Computed values

PBEsol run on RuCo4Si10 (Immm) (remark: doubtful: it includes the strain energy of another functional's geometry) finished: formation energy = -0.52 eV per atom
SevenNet-0 (machine-learned potential) run on AlBaGaH2O3 (P-62c) finished: formation energy = -1.70 eV per atom
PBE+U run on EuIn2Pt4Tl2 (P63/mmc) finished: formation energy = -0.38 eV per atom
vdW-DF-cx run on CN2Nb2Ti (P-3m1) (remark: doubtful: it includes the strain energy of another functional's geometry) finished: formation energy = -1.44 eV per atom
LDA run on Al2As6In5Sb (Imm2) (remark: doubtful: it includes the strain energy of another functional's geometry) finished: formation energy = -0.23 eV per atom
LDA run on GaN2Sc (C2/m) (remark: doubtful: it includes the strain energy of another functional's geometry) finished: formation energy = -1.52 eV per atom
rSCAN run on AsPPb2S6 (C2/m) (remark: doubtful: it includes the strain energy of another functional's geometry) finished: formation energy = -0.10 eV per atom
TPSS run on calcite-type vanadium(III) borate (remark: doubtful: it includes the strain energy of another functional's geometry) finished: formation energy = -2.36 eV per atom
revPBE run on PtIrNi2Si4 (Pm) finished: formation energy = -0.56 eV per atom
r2SCAN+D3(BJ) run on MoS3SeSn (P3m1) finished: formation energy = -0.51 eV per atom
SevenNet-l3i5 (machine-learned potential) run on In2Ga3P5 (R3m) finished: formation energy = -0.31 eV per atom
LDA run on BF4InS (F-43m) finished: formation energy = -2.07 eV per atom
PBE run on LuO6Y3 (R3) finished: formation energy = -3.59 eV per atom
PBE run on CrN3Ti2 (C2/m) (remark: doubtful: it includes the strain energy of another functional's geometry) finished: formation energy = -1.31 eV per atom
r2SCAN run on Hg3S2Se (R3) (remark: doubtful) finished: formation energy = -0.20 eV per atom
PBEsol run on rock-salt ZnO (Fm-3m) finished: formation energy = -1.38 eV per atom [observed: ZnO (zincite, P63mc): formation enthalpy -348.28 kJ/mol, or -1.8048 eV/atom (298 K)]
LDA run on Hf4N5Nb (Immm) (remark: doubtful: it includes the strain energy of another functional's geometry) finished: formation energy = -2.00 eV per atom
r2SCAN+D3(BJ)-ATM run on GaInS3 (R32) finished: formation energy = -0.75 eV per atom
MACE-MPA-0 (machine-learned potential) run on AlC2Cr4Ga (P-6m2) finished: formation energy = -0.20 eV per atom
r2SCAN run on SrCa2F6 (P-3m1) (remark: doubtful: it includes the strain energy of another functional's geometry) finished: formation energy = -4.23 eV per atom
LDA run on KScSn2O6 (Amm2) finished: formation energy = -2.18 eV per atom
PET-OMat-S (machine-learned potential) run on Cd6S2Se3Te (P2) finished: formation energy = -0.49 eV per atom
PET-OMat-S (machine-learned potential) run on CdHg3MgSe5 (Imm2) finished: formation energy = -0.48 eV per atom
LAK run on AgLaO3 (Pm-3m) (remark: doubtful: it includes the strain energy of another functional's geometry) finished: formation energy = -1.77 eV per atom
MACE-MPA-0+D3(BJ) (machine-learned potential) run on AgCl2Na (P4/mmm) finished: formation energy = -1.31 eV per atom
PBEsol run on O5TiW (Pmc21) finished: formation energy = -2.47 eV per atom
PET-MAD-S 1.6 (machine-learned potential) run on GaInN8Y6 (C2/m) finished: formation energy = -1.49 eV per atom
PBE run on Al2InN4Sc (P4/mmm) (remark: doubtful: it includes the strain energy of another functional's geometry) finished: formation energy = -0.80 eV per atom
PBE run on C4Hf3PSc2 (R3m) (remark: doubtful: it includes the strain energy of another functional's geometry) finished: formation energy = -0.91 eV per atom
r2SCAN run on CoGeNiSi (Pmn21) (remark: doubtful: it includes the strain energy of another functional's geometry) finished: formation energy = -0.32 eV per atom
PBEsol run on CoFe3Ni2 (P3m1) finished: formation energy = 0.02 eV per atom
SevenNet-0 (machine-learned potential) run on GdGaO3 (gadolinium orthogallate) (R-3c) finished: formation energy = -2.66 eV per atom